RPBE + transition-state theory with a kT/h prefactor predicts that a Ge-centred dangling bond with Si₂Ge back-bonds near the SiO2/Si0.5Ge0.5(001) interface with Si0.5Ge0.5 at its own relaxed lattice constant (0.9 Å into the Si0.5Ge0.5 from interface 1, total charge 0, reaction: Ge-H → bare Ge + H in a nearby bond) (remark: one path at one site in one model; the products have a lower arrangement; the same calculation in HSE06 missed its lab check) has a log10(k_rev/s⁻¹) with zero-point energy correction at 125 °C of 10.3 and a log10(k_rev/s⁻¹) with zero-point energy correction at 400 °C of 11.6.